{"formula": "elementary step MoF2* + * → MoF* + F* on Mo(321)", "xc": "optB88-vdW//rev-vdW-DF2", "remark": "this method puts whole depositions too far uphill", "reaction energy at infinite separation of the adsorbed species [eV]": -0.65}
{"formula": "(3-aminopropyl)triethoxysilane adsorbed on TiN(111), with a full layer of NH in the places of the next N", "case": "coverage 0.68 per nm², intact", "xc": "rev-vdW-DF2", "remark": "not checked against measurements; an idealized termination", "binding energy to the surface (negative if bound) [eV]": -0.83}
{"formula": "otherwise H-covered 3C-SiC(001)-2×1", "case": "band of the Si-H stretch of SiH bonded to two C and Si (one mode per cell) at the reacting site after the step C2H2(g) → C2H2* (at the two atoms of one dimer (bare Si and bare Si)), cell area 1.5 nm²", "xc": "r2SCAN+rVV10", "remark": "the product may have lower forms", "harmonic wavenumber [cm⁻¹]": 2155, "anharmonicity-corrected wavenumber (Morse model) [cm⁻¹]": 2075, "harmonic freq. (deuterated, H → D) [cm⁻¹]": 1550}
{"formula": "hydroxylated monoclinic HfO2(-111), with 2.3 terminal OH and 2.3 bridging OH per nm²", "case": "P atom (bonded to 3 H, and to Hf of the surface) of intact adsorbed PH3, coverage 0.76 per nm²", "xc": "PBEsol ΔSCF on r2SCAN+rVV10 geometries", "remark": "its lab check passed, but had no case like this", "P 2p3/2 core-level binding energy (CLBE, from the surface's pre-adsorption vacuum level, aligned to one measured peak) [eV]": 136.29}
{"formula": "Me-amd* + H2O* → HMe-amd* + OH* on the Ir(111) surface", "case": "HMe-amd: N,N'-dimethylacetamidine, Me-amd: N,N'-dimethylacetamidinate", "xc": "rev-vdW-DF2", "transition-state O–H bond length for the bond being broken [Å]": 1.16, "N-H bond length in the transition state (forming bond) [Å]": 1.39, "ν‡ (magnitude of the imaginary frequency, fixed slab) [cm⁻¹]": 650, "net Bader charge of the adsorbate at the transition state [e]": -0.53, "zero-point vibrational energy correction to the forward reaction barrier [eV]": -0.11}
{"formula": "interstitial F at the Σ9 (221)[1-10] STGB in NiAl (CsCl type)", "case": "0.74 nm² per solute atom", "xc": "GGA-PBEsol", "remark": "not checked against measurements; the cut leaves faces that lie above the crystal's plain ones", "Rice-Wang ΔW_sep per solute, most favorable free-surface site on either side of the fracture (< 0 embrittling) [eV]": -2.31}
{"formula": "monoclinic zirconia", "sg": "P2_1/c", "case": "nearest-neighbor O(i)–O(i) pair, charge +1, spin 1/2, about C1 symmetry, nucleus: O with 1 O at 1.36 Å and 3 Zr at 2.22 to 2.83 Å, part of the defect and with the most spin", "xc": "PBEsol on HSE06 geometries", "a_iso(¹⁷O) [MHz]": -22.0, "axial component of the ¹⁷O hyperfine tensor, (A∥ − A_iso)/2 [MHz]": -85.5, "local spin population from Voronoi analysis [electrons]": 0.471}
{"formula": "polar o-Hf0.5Zr0.5O2 with 3.12% of the cations replaced by Ca and 1.56% of the O sites left vacant as compensation", "case": "(111) film with ε_xx = ε_yy = 0% in the film plane, one quasirandom Zr16Hf15CaO63 supercell, monodomain, index 1 for the long axis, index 3 for the polarization direction relative to fluorite", "xc": "DFT-LDA", "remark": "not checked against measurements", "C11 [GPa]": 397, "C22 [GPa]": 393, "C33 [GPa]": 384, "C23 [GPa]": 135, "C13 [GPa]": 134, "C12 [GPa]": 165}
{"formula": "carbon (C)", "sg": "Fd-3m", "case": "[111] tensile test under a steady hydrostatic tensile preload of 2 GPa, otherwise free to deform, stress and strain zeroed after preloading", "xc": "r²SCAN", "ΔH at tensile strain ε = 13.8% [meV atom⁻¹]": 273.8, "ΔH at tensile strain ε = 15% [meV atom⁻¹]": 307.6}
{"formula": "vacuum-separated Hf0.5Zr0.5O2 (001) slab containing 2 cation planes and constructed from the tetragonal structure (space group P42/nmc)", "case": "2 H2O adsorbed on each side of the slab per 26 Å² cell, Hf and Zr on alternating planes, indexed to a 3.6 × 3.6 × 5.2 Å bulk cell", "xc": "r2SCAN+rVV10", "remark": "not checked against measurements; the film left that phase as it relaxed, and what it became depends on the search", "average M–OH bond length for surface OH coordinated to 2 cations [Å]": 2.20, "average q_Bader of surface OH bound to 2 cations [e]": -0.69}
{"formula": "Si", "sg": "Fd-3m", "case": "Si vacancy at the perfect 60° dislocation, Burgers vector 1/2⟨110⟩, line along ⟨110⟩, glide plane (111), core structure: glide set, with a 5/7 ring and its core atoms paired along the line, one defect per 15.4 Å of line", "xc": "HSE06 on r2SCAN geometries", "remark": "the same calculation in r2SCAN missed its lab check", "segregation energy to the dislocation with E_F at VBM + 0.23 eV, sign chosen so that positive means attraction [eV]": 3.64, "segregation energy to the dislocation with E_F at VBM + 0.73 eV, sign chosen so that positive means attraction [eV]": 3.64}
{"formula": "elementary step CH3C(C)C(C)CHCHCC* + * → CH2C(C)C(C)CHCHCC* + H* on Ru(0001)", "xc": "harmonic transition-state theory on r2SCAN+rVV10//rev-vdW-DF2", "remark": "the same calculation in rev-vdW-DF2 missed its lab check on barriers", "log₁₀ of the forward rate constant k_f (s⁻¹) at 200 °C": 6.2, "log₁₀ of the forward rate constant k_f (s⁻¹) at 300 °C": 7.4, "log₁₀ of the forward rate constant k_f (s⁻¹) at 400 °C": 8.2, "log10 of the reverse reaction rate per site in s⁻¹ at unit coverages and 300 °C": 4.7}
{"formula": "pristine Cu(111)", "case": "reaction [C2H3O2]* + MoO2Cl2 → Cl* + [C2H3O2]MoO2Cl* at a full inhibitor layer of acetic acid (bound by AcOH → C2H3O2* + ½ H2; 6.7 per nm²), 1.48 nm² supercell", "xc": "optB88-vdW//r2SCAN+rVV10", "remark": "not checked against measurements; from a constrained structure, not a true saddle; the top may be a constrained point on the way into the layer", "transition-state energy referenced to the reactants at infinite separation [eV]": 0.10}
{"formula": "(101)-oriented α-cristobalite SiO2 with a single-silanol surface concentration of 4.9 × 10¹⁴ cm⁻²", "case": "Cl atom (in AlCl3HHfO2; bonded to Hf; one of 2 alike) of the adsorbed product of the step Al-O-H* + HfCl4 → Al-O-HfCl3* + HCl (earlier: AlMe3 monomer binds at O-H and loses Me as CH4, then H2O replaces the grafted group's Me with OH, releasing CH4 (twice)), adsorbed at an areal density of 0.61/nm²", "xc": "HSE06 ΔSCF on r2SCAN+rVV10 geometries", "remark": "not checked against measurements; the product may have lower forms", "Cl 2p3/2 binding energy shift relative to Cl bonded to Hf in gas-phase HfCl4 [eV]": -1.81}
{"formula": "gaseous MgCl(SMe)⁺", "case": "doublet, cation of: chloro(methanethiolato)magnesium", "xc": "ωB97X-D3(BJ)", "net atomic charge of magnesium in the Hirshfeld scheme [e]": 0.82, "net atomic charge of chlorine in the Hirshfeld scheme [e]": -0.28, "Hirshfeld charge on the methanethiolato ligand [e]": 0.45, "Hirshfeld spin on Mg": 0.03, "Hirshfeld spin on Cl": 0.00, "Hirshfeld spin population on the methanethiolato ligand": 0.97}
{"formula": "pair of neutral B and Na atoms in vacuum", "case": "pair energy minus the sum of the isolated-atom energies, lowest state found", "xc": "scalar-relativistic MP2", "remark": "not checked against measurements", "pair potential V(r) at r = 0.6 Å [eV]": 101.6, "pair potential V(r) at r = 0.7 Å [eV]": 60.26, "pair potential V(r) at r = 0.8 Å [eV]": 37.52, "pair potential V(r) at r = 0.9 Å [eV]": 24.66, "pair potential V(r) at r = 1 Å [eV]": 17.04, "pair potential V(r) at r = 1.1 Å [eV]": 12.24}
{"formula": "amorphous Al2O3 with 7.2 OH/nm²", "case": "reaction Hf(MeCp)2Me2 → Hf(MeCp)2Me* + Me* (Hf(MeCp)2Me2 = dimethylbis(methylcyclopentadienyl)hafnium), 2.22 nm² slab cell, gas phase at 10 Pa", "xc": "transition-state theory on ωB97M-V//r2SCAN+rVV10", "remark": "r2SCAN+rVV10 missed its lab check on sticking probabilities; a lower path may exist; includes a surface proton's move; one patch of a glass that a learned potential made; the product can fall back, so it assumes a further step that takes 1 s; the slab has a lower form; with estimated vibrations", "lg(r_net / s⁻¹) per site, competing pathways excluded, T = 150 °C": -10.0, "lg(r_net / s⁻¹) per site, competing pathways excluded, T = 250 °C": -11.2, "lg(r_net / s⁻¹) per site, competing pathways excluded, T = 350 °C": -12.0, "lg(r_net / s⁻¹) per site, competing pathways excluded, T = 450 °C": -12.6}
{"formula": "Mg in place of one Ti atom 4.7 Å below the Si-terminated C54-TiSi2(111) surface", "case": "axes a < b < c", "xc": "r2SCAN+rVV10 on rescaled rev-vdW-DF2 geometries", "remark": "the same calculation in rev-vdW-DF2 missed its lab check on pure metals; the clean surface is partly reconstructed", "substitution energy of Mg for Ti relative to bulk Mg and bulk Ti [eV]": 2.96}
{"formula": "pristine Pt(111)", "case": "one impact of a neutral 14.3 eV Xe atom, incidence angle 45° from the surface normal, impact parameters 0.92 and 1.05 Å to two top-layer Pt atoms, slab at 0 K", "xc": "r2SCAN molecular dynamics", "remark": "one trajectory, not a mean", "kinetic energy of the remaining atoms at the end of the simulation (307 fs) [eV]": 2.71, "ΔE_pot at end of run (307 fs) [eV]": 3.45, "energy transferred to the surrounding solid, modelled by damping, over the full 307 fs trajectory [eV]": 1.61}
{"formula": "non-crystalline InGaZnO4 formed by cooling at 3 kelvin per picosecond", "case": "Zn atom (neighbours O at 1.94, 1.99 and 2.01 Å; H at 1.69 Å; nearest metal Zn at 2.88 Å; 1.69 Å from the defect) at interstitial H (charge -1; as H on metal; nearest metals Zn at 1.7 Å, Zn at 1.9 Å, In at 2.2 Å, Ga at 2.7 Å and Ga at 3.1 Å)", "xc": "LAK ΔSCF on r2SCAN geometries", "remark": "not checked against measurements; a learned potential made the glass; usually not the lowest form at this charge; includes a lasting rearrangement of the glass; without the cell's charged background, about 0.2 eV higher per unit of positive charge", "ΔE_B(Zn 2p) with respect to the pristine-film Zn average [eV]": 0.12}
{"formula": "Hf", "sg": "P63/mmc", "case": "N trapped at a vacancy, N next to 5 Hf, including the vacancy's formation, N taken from NH3 with release of H2", "xc": "RPBE on rescaled r2SCAN geometries", "remark": "not checked against measurements; a site further from the vacancy may bind it more", "solution energy without ZPE correction [eV]": 0.07, "E_sol incl. r2SCAN ZPE [eV]": -0.35}
{"formula": "beryllium- and silicon-codoped wurtzite GaN, with 12.5% and 12.5% of cation sites occupied, respectively", "case": "cell and ions relaxed to zero stress, one Ga36Be6Si6N48 SQS cell, single ferroelectric domain", "xc": "GGA-PBEsol", "remark": "not checked against measurements", "C11 [GPa]": 359, "C12 [GPa]": 126, "C13 [GPa]": 92, "C33 [GPa]": 380, "C44 [GPa]": 98}
{"formula": "β-Si3N4(0001) with 6.0 NH2 and 6.0 NH per nm²", "case": "etch step (*N)2SnF2 + HF(g) → (*N)SnF3···*NH (HF adding across the Sn-N back bond; once the site has reacted with 1 HF; Sn in place of the reacting Si atom; the site also has a dative bond to *NH2), 1.50 nm² cell", "xc": "r2SCAN+rVV10", "remark": "charges from the smooth valence density", "total Bader charge of the gas-derived atoms at the transition state [e]": -0.17, "total Bader charge of the gas-derived atoms in the adsorbed product state [e]": -0.30}
{"formula": "pristine W(110)", "case": "HfI4 adsorbed on a full inhibitor layer of acetylacetone (enol) (bound by Hacac → C5H7O2* + ½ H2; 2.7 per nm²), less one molecule per cell,, 1.48 nm² supercell", "xc": "r2SCAN+rVV10", "minimum Hf(molecule)–W(surface) distance [Å]": 2.82, "Hf height of the precursor above the pristine layer's top heavy atom [Å]": -1.0, "Bader net charge of the adsorbate [e]": -0.45}